First-principles data

crystal; system; theory; remark; total spin moment per cell [μB]; largest single-site spin moment (m_max) [μB]
CoAl2O4 spinel; Al_Co^{0}, 28-atom cell; DFT-LDA; doubtful: the moment doesn't fit the electron count, so bands are partly filled on this k-mesh; 2.768; 2.237
diamond cubic Si; V_Si^{0}, 32-atom cell; SCAN; -; 2; 0.135